LAK with a full core hole on r2SCAN geometries run on amorphous Ga-Zn oxide (Ga:Zn = 1:2), O atom (neighbours Zn at 1.95 Å (which has 4 O), Zn at 1.98 Å (3 O), Ga at 2.00 Å (4 O), Zn at 2.10 Å (4 O); 2.28 Å from the defect) at an O vacancy (charge 0; the missing O was bonded to 2 Ga and 2 Zn; nearest metals Ga at 1.5 Å, Zn at 1.5 Å, Ga at 1.9 Å, Zn at 2.9 Å and Ga at 3.5 Å), 1 eV broadening, energy scale calibrated to ZnO's measured peak (remark: not checked against measurements; a learned potential made the glass) finished: maximum cross-section σ_max of the 1st of 4 O K-edge absorption peaks = 0.66 Mb, cross section at the 2nd of 4 maxima in the O K-edge NEXAFS = 1.01 Mb, absolute height of the 3rd of 4 oxygen K-edge absorption peaks = 0.56 Mb, absolute height of the 4th of 4 oxygen K-edge XAS peaks = 0.48 Mb
LAK with a full core hole on r2SCAN geometries run on amorphous In-Zn-O with In:Zn = 5:1, O atom (of a hydroxyl; neighbours In at 2.18 Å (which has 6 O), In at 2.19 Å (5 O), In at 2.32 Å (6 O); H at 0.983 Å; 0.98 Å from the defect) at interstitial H (charge +1; as a hydroxyl; nearest metals Zn at 2.3 Å, In at 2.4 Å, In at 2.4 Å, In at 2.6 Å and In at 3.7 Å), 1 eV broadening applied, energy calibrant: measured ZnO peak (remark: not checked against measurements; a learned potential made the glass) finished: maximum cross-section σ_max of the 1st of 2 O K-edge absorption peaks = 1.17 Mb, cross section at the 2nd of 2 maxima in the O K-edge NEXAFS = 0.97 Mb
r2SCAN with half a core hole run on a-InGaZnO (In:Ga:Zn = 1:2:1), O atom (neighbours Ga at 1.75 Å (which has 3 O), Zn at 1.98 Å (4 O), In at 2.25 Å (6 O); 3.41 Å from the defect) at an O vacancy (charge +2; the missing O was bonded to 2 In and 1 Ga; nearest metals Ga at 2.4 Å, In at 2.4 Å, In at 2.4 Å, Zn at 3.0 Å and In at 3.6 Å), 1 eV broadening applied, energy calibrant: measured ZnO peak (remark: not checked against measurements; a learned potential made the glass) finished: maximum cross-section σ_max of the 1st of 4 O K-edge absorption peaks = 1.09 Mb, cross section at the 2nd of 4 maxima in the O K-edge NEXAFS = 0.93 Mb, absolute height of the 3rd of 4 oxygen K-edge absorption peaks = 0.85 Mb, absolute height of the 4th of 4 oxygen K-edge XAS peaks = 0.43 Mb
r2SCAN with half a core hole run on a-InGaZnO (In:Ga:Zn = 2:1:3), O atom (neighbours Zn at 1.89 Å (which has 4 O), Ga at 2.10 Å (5 O), In at 2.19 Å (5 O), In at 2.37 Å (6 O), Zn at 2.50 Å (5 O)), defect-free, melt-quenched sample 5, broadened by 1 eV, energy scale aligned to the experimental peak of ZnO (remark: not checked against measurements; a learned potential made the glass) finished: maximum cross-section σ_max of the 1st of 2 O K-edge absorption peaks = 1.12 Mb, cross section at the 2nd of 2 maxima in the O K-edge NEXAFS = 0.94 Mb
LAK with a full core hole on r2SCAN geometries run on amorphous Ga-Zn oxide (Ga:Zn = 5:1), O atom (of a hydroxyl; neighbours Zn at 1.98 Å (which has 5 O), Ga at 2.11 Å (5 O), Ga at 2.18 Å (5 O); H at 0.969 Å; 0.97 Å from the defect) at interstitial H (charge +1; as a hydroxyl; nearest metals Ga at 2.4 Å, Zn at 2.4 Å, Ga at 2.6 Å, Ga at 3.1 Å and Ga at 3.2 Å), 1 eV broadening, energy scale calibrated to ZnO's measured peak (remark: not checked against measurements; a learned potential made the glass) finished: maximum cross-section σ_max of the 1st of 2 O K-edge absorption peaks = 1.56 Mb, cross section at the 2nd of 2 maxima in the O K-edge NEXAFS = 0.85 Mb
r2SCAN with half a core hole run on amorphous phase of InGaZnO4 (270 K/ps quench), O atom (neighbours Ga at 1.88 Å (which has 4 O), Ga at 2.04 Å (5 O), In at 2.22 Å (6 O), In at 2.49 Å (5 O)), lower-energy rearrangement of defect-free quenched sample 5, with a broadening of 1 eV, photon energies calibrated to the peak measured for ZnO (remark: not checked against measurements; a learned potential made the glass) finished: maximum cross-section σ_max of the 1st of 3 O K-edge absorption peaks = 1.09 Mb, cross section at the 2nd of 3 maxima in the O K-edge NEXAFS = 0.94 Mb, absolute height of the 3rd of 3 oxygen K-edge absorption peaks = 0.79 Mb
LAK with a full core hole on r2SCAN geometries run on a-InGaZnO (In:Ga:Zn = 3:2:1), O atom (neighbours Ga at 1.80 Å (which has 4 O), In at 2.15 Å (6 O), In at 2.22 Å (6 O); 2.6 Å from the defect) at an O vacancy (charge 0; the missing O was bonded to 1 In, 2 Ga and 1 Zn; nearest metals Ga at 1.8 Å, In at 1.8 Å, Zn at 2.5 Å, Ga at 2.5 Å and Ga at 3.5 Å), 1 eV broadening applied, energy calibrant: measured ZnO peak (remark: not checked against measurements; a learned potential made the glass) finished: maximum cross-section σ_max of the 1st of 3 O K-edge absorption peaks = 1.10 Mb, cross section at the 2nd of 3 maxima in the O K-edge NEXAFS = 0.92 Mb, absolute height of the 3rd of 3 oxygen K-edge absorption peaks = 0.41 Mb
r2SCAN with a full core hole run on amorphous In-Zn-O with In:Zn = 1:2, mean spectrum of 8 random O atoms, defect-free, melt-quenched sample 1, broadened by 1 eV, energy scale aligned to the experimental peak of ZnO (remark: not checked against measurements; a learned potential made the glass) finished: maximum cross-section σ_max of the 1st of 2 O K-edge absorption peaks = 0.95 Mb, cross section at the 2nd of 2 maxima in the O K-edge NEXAFS = 0.74 Mb
r2SCAN with a full core hole run on amorphous Ga-Zn-O with Ga:Zn = 1:1, O atom (neighbours Ga at 1.85 Å (which has 4 O), Ga at 1.88 Å (4 O), Zn at 1.94 Å (4 O)), defect-free, melt-quenched sample 1, broadened by 1 eV, energy scale aligned to the experimental peak of ZnO (remark: not checked against measurements; a learned potential made the glass) finished: maximum cross-section σ_max of the 1st of 2 O K-edge absorption peaks = 0.91 Mb, cross section at the 2nd of 2 maxima in the O K-edge NEXAFS = 1.12 Mb
LAK with a full core hole on r2SCAN geometries run on amorphous In-Ga-Zn oxide (In:Ga:Zn = 5:1:3), O atom (neighbours Zn at 1.99 Å (which has 3 O), In at 2.13 Å (5 O), In at 2.25 Å (6 O), In at 2.41 Å (5 O); 2.51 Å from the defect) at an O vacancy (charge 0; the missing O was bonded to 2 In and 2 Zn; nearest metals Zn at 1.6 Å, Zn at 1.7 Å, In at 2.0 Å, In at 2.3 Å and Ga at 3.3 Å), 1 eV broadening, energy scale calibrated to ZnO's measured peak (remark: not checked against measurements; a learned potential made the glass; the structure isn't a minimum in HSE06) finished: maximum cross-section σ_max of the 1st of 2 O K-edge absorption peaks = 0.72 Mb, cross section at the 2nd of 2 maxima in the O K-edge NEXAFS = 0.89 Mb
r2SCAN with a full core hole run on amorphous In-Zn oxide (In:Zn = 1:5), O atom (neighbours Zn at 1.96 Å (which has 4 O), Zn at 1.98 Å (5 O), In at 2.13 Å (5 O), Zn at 2.23 Å (4 O)), defect-free, quenched sample 2, 1 eV broadening, energy scale calibrated to ZnO's measured peak (remark: not checked against measurements; a learned potential made the glass) finished: maximum cross-section σ_max of the 1st of 3 O K-edge absorption peaks = 0.94 Mb, cross section at the 2nd of 3 maxima in the O K-edge NEXAFS = 0.89 Mb, absolute height of the 3rd of 3 oxygen K-edge absorption peaks = 0.52 Mb
r2SCAN with half a core hole run on amorphous In-Ga-O with In:Ga = 1:1, O atom (neighbours Ga at 1.84 Å (which has 4 O), Ga at 2.08 Å (5 O), Ga at 2.18 Å (5 O), In at 2.23 Å (6 O)), defect-free, melt-quenched sample 8, broadened by 1 eV, energy scale aligned to the experimental peak of ZnO (remark: not checked against measurements; a learned potential made the glass) finished: maximum cross-section σ_max of the 1st of 3 O K-edge absorption peaks = 1.11 Mb, cross section at the 2nd of 3 maxima in the O K-edge NEXAFS = 0.91 Mb, absolute height of the 3rd of 3 oxygen K-edge absorption peaks = 1.24 Mb
r2SCAN with half a core hole run on a-InGaZnO (In:Ga:Zn = 2:1:1), O atom (neighbours In at 2.12 Å (which has 5 O), In at 2.19 Å (6 O), In at 2.20 Å (6 O), In at 2.24 Å (6 O)), defect-free, melt-quenched sample 8, broadened by 1 eV, energy scale aligned to the experimental peak of ZnO (remark: not checked against measurements; a learned potential made the glass) finished: maximum cross-section σ_max of the 1st of 3 O K-edge absorption peaks = 1.34 Mb, cross section at the 2nd of 3 maxima in the O K-edge NEXAFS = 1.10 Mb, absolute height of the 3rd of 3 oxygen K-edge absorption peaks = 0.55 Mb
r2SCAN with half a core hole run on a-InGaZnO (In:Ga:Zn = 2:2:1), O atom (neighbours Ga at 1.85 Å (which has 4 O), Ga at 1.96 Å (5 O), In at 2.09 Å (6 O)), defect-free, melt-quenched sample 6, broadened by 1 eV, energy scale aligned to the experimental peak of ZnO (remark: not checked against measurements; a learned potential made the glass) finished: maximum cross-section σ_max of the 1st of 4 O K-edge absorption peaks = 1.02 Mb, cross section at the 2nd of 4 maxima in the O K-edge NEXAFS = 0.96 Mb, absolute height of the 3rd of 4 oxygen K-edge absorption peaks = 0.94 Mb, absolute height of the 4th of 4 oxygen K-edge XAS peaks = 0.50 Mb
LAK with a full core hole on r2SCAN geometries run on amorphous In-Zn-O with In:Zn = 1:3, O atom (of a hydroxyl; neighbours Zn at 1.94 Å (which has 4 O), In at 2.06 Å (6 O); H at 0.999 Å; 1.0 Å from the defect) at interstitial H (charge +1; as a hydroxyl; nearest metals Zn at 2.3 Å, Zn at 2.5 Å, In at 2.6 Å, In at 2.9 Å and Zn at 2.9 Å), 1 eV broadening applied, energy calibrant: measured ZnO peak (remark: not checked against measurements; a learned potential made the glass; includes a lasting rearrangement of the glass) finished: maximum cross-section σ_max of the 1st of 2 O K-edge absorption peaks = 0.95 Mb, cross section at the 2nd of 2 maxima in the O K-edge NEXAFS = 1.24 Mb
r2SCAN with a full core hole run on a-InGaZnO (In:Ga:Zn = 10:1:1), O atom (of a hydroxyl; neighbours In at 2.01 Å (which has 5 O), In at 2.16 Å (6 O), In at 2.49 Å (5 O); H at 1.043 Å; 1.04 Å from the defect) at interstitial H (charge +1; as a hydroxyl; nearest metals In at 2.5 Å, In at 2.6 Å, In at 2.6 Å, In at 2.7 Å and In at 3.2 Å), 1 eV broadening applied, energy calibrant: measured ZnO peak (remark: not checked against measurements; a learned potential made the glass) finished: maximum cross-section σ_max of the 1st of 2 O K-edge absorption peaks = 0.59 Mb, cross section at the 2nd of 2 maxima in the O K-edge NEXAFS = 1.23 Mb
r2SCAN with a full core hole run on amorphous In-Ga-O with In:Ga = 1:2, O atom (neighbours Ga at 1.80 Å (which has 4 O), Ga at 1.85 Å (4 O), In at 2.39 Å (6 O)), defect-free, melt-quenched sample 6, broadened by 1 eV, energy scale aligned to the experimental peak of ZnO (remark: not checked against measurements; a learned potential made the glass) finished: maximum cross-section σ_max of the 1st of 3 O K-edge absorption peaks = 1.40 Mb, cross section at the 2nd of 3 maxima in the O K-edge NEXAFS = 0.61 Mb, absolute height of the 3rd of 3 oxygen K-edge absorption peaks = 0.35 Mb
r2SCAN with a full core hole run on amorphous Ga-Zn-O with Ga:Zn = 1:5, O atom (neighbours Zn at 1.91 Å (which has 4 O), Zn at 1.98 Å (4 O), Zn at 1.98 Å (4 O), Zn at 2.04 Å (4 O)), defect-free, melt-quenched sample 4, broadened by 1 eV, energy scale aligned to the experimental peak of ZnO (remark: not checked against measurements; a learned potential made the glass) finished: maximum cross-section σ_max of the 1st of 3 O K-edge absorption peaks = 0.90 Mb, cross section at the 2nd of 3 maxima in the O K-edge NEXAFS = 0.96 Mb, absolute height of the 3rd of 3 oxygen K-edge absorption peaks = 0.43 Mb
LAK with a full core hole on r2SCAN geometries run on a-InGaZnO (In:Ga:Zn = 1:1:2), O atom (neighbours Zn at 1.91 Å (which has 4 O), Zn at 2.02 Å (4 O), Zn at 2.03 Å (4 O), In at 2.19 Å (5 O)), defect-free, melt-quenched sample 8, broadened by 1 eV, energy scale aligned to the experimental peak of ZnO (remark: not checked against measurements; a learned potential made the glass) finished: maximum cross-section σ_max of the 1st of 3 O K-edge absorption peaks = 0.97 Mb, cross section at the 2nd of 3 maxima in the O K-edge NEXAFS = 1.04 Mb, absolute height of the 3rd of 3 oxygen K-edge absorption peaks = 0.82 Mb
r2SCAN with a full core hole run on amorphous In-Ga oxide (In:Ga = 2:1), O atom (neighbours Ga at 1.86 Å (which has 4 O), In at 2.11 Å (5 O), In at 2.29 Å (6 O), In at 2.39 Å (7 O)), defect-free, quenched sample 8, 1 eV broadening, energy scale calibrated to ZnO's measured peak (remark: not checked against measurements; a learned potential made the glass) finished: maximum cross-section σ_max of the 1st of 4 O K-edge absorption peaks = 1.11 Mb, cross section at the 2nd of 4 maxima in the O K-edge NEXAFS = 0.61 Mb, absolute height of the 3rd of 4 oxygen K-edge absorption peaks = 0.75 Mb, absolute height of the 4th of 4 oxygen K-edge XAS peaks = 0.48 Mb
LAK with a full core hole on r2SCAN geometries run on amorphous Ga-Zn-O with Ga:Zn = 2:1, O atom (neighbours Ga at 1.83 Å (which has 4 O), Ga at 1.87 Å (4 O), Ga at 2.04 Å (5 O)), defect-free, melt-quenched sample 1, broadened by 1 eV, energy scale aligned to the experimental peak of ZnO (remark: not checked against measurements; a learned potential made the glass) finished: maximum cross-section σ_max of the 1st of 2 O K-edge absorption peaks = 0.88 Mb, cross section at the 2nd of 2 maxima in the O K-edge NEXAFS = 0.98 Mb
r2SCAN with a full core hole run on amorphous In-Zn-O with In:Zn = 1:1, O atom (neighbours In at 2.02 Å (which has 5 O), In at 2.05 Å (5 O), Zn at 2.09 Å (5 O), Zn at 2.33 Å (5 O); 2.54 Å from the defect) at an O vacancy (charge +2; the missing O was bonded to 3 In and 1 Zn; nearest metals Zn at 1.8 Å, In at 2.5 Å, In at 2.7 Å, In at 2.7 Å and Zn at 3.0 Å), 1 eV broadening applied, energy calibrant: measured ZnO peak (remark: not checked against measurements; a learned potential made the glass; includes a lasting rearrangement of the glass) finished: maximum cross-section σ_max of the 1st of 4 O K-edge absorption peaks = 0.77 Mb, cross section at the 2nd of 4 maxima in the O K-edge NEXAFS = 0.87 Mb, absolute height of the 3rd of 4 oxygen K-edge absorption peaks = 0.69 Mb, absolute height of the 4th of 4 oxygen K-edge XAS peaks = 0.41 Mb
r2SCAN with half a core hole run on a-InGaZnO (In:Ga:Zn = 1:3:2), O atom (neighbours Ga at 1.92 Å (which has 4 O), Ga at 1.99 Å (4 O), Ga at 2.07 Å (5 O), Zn at 2.16 Å (4 O)), defect-free, melt-quenched sample 5, broadened by 1 eV, energy scale aligned to the experimental peak of ZnO (remark: not checked against measurements; a learned potential made the glass) finished: maximum cross-section σ_max of the 1st of 2 O K-edge absorption peaks = 1.29 Mb, cross section at the 2nd of 2 maxima in the O K-edge NEXAFS = 1.30 Mb
r2SCAN with half a core hole run on a-InGaZnO (In:Ga:Zn = 1:1:4), O atom (neighbours Ga at 1.83 Å (which has 4 O), Zn at 1.92 Å (4 O), In at 2.09 Å (6 O)), defect-free, melt-quenched sample 6, broadened by 1 eV, energy scale aligned to the experimental peak of ZnO (remark: not checked against measurements; a learned potential made the glass) finished: maximum cross-section σ_max of the 1st of 2 O K-edge absorption peaks = 1.30 Mb, cross section at the 2nd of 2 maxima in the O K-edge NEXAFS = 0.81 Mb